compound & symmetry & system & functional & substitution energy [eV] \\
\hline
monoclinic TiZr6C7 & No. 12 & Sc atom occupying a Zr lattice site (site 1 of 3), 1 in 18 & HSE06 hybrid DFT & 1.19 \\